Q: What does rev-vdW-DF2 give for Ni(111): NiO(acac)* -> NiO* + acac* (acac: acetylacetonate) (remark: this method missed its lab check; the saddle has no imaginary mode on a rigid slab; DFT didn't follow the whole path)?
A: The activation barrier from the adsorbed reactant is 0.80 eV.